When K8SnPbI12 (P2/m) is calculated with PBEsol, the average distance between Pb and its 6 nearest neighbours is 3.211 Å and the average distance between Sn and its 6 nearest neighbours is 3.172 Å. When Pb2SnS3 (P21/m) is calculated with PBE, the average distance between Pb and its 6 nearest neighbours is 2.999 Å.